DFT results

| Formula | System | Method | Remark | Oxygen-17 quadrupolar coupling C_Q [MHz] |
|---|---|---|---|---|
| amorphous InGaZnO4 | O atom (bonded to 1 In, 1 Ga and 2 Zn; 3.17 Å from the defect) at interstitial H (charge -1; as a hydroxyl; nearest metals Zn at 2.4 Å, In at 2.6 Å, In at 2.6 Å, Zn at 2.8 Å and In at 3.2 Å) | LAK on r2SCAN geometries | such values missed their lab check; a learned potential made the glass; it may ionize in a larger cell; metals trap two of the electrons, and in HSE06 such forms are almost never as stable as charge +1; includes a lasting rearrangement of the glass | -1.15 |